Computed values

W-Co compound W5Co in Cmmm / BEEF-vdW / net magnetic moment μ 0.28 μB/atom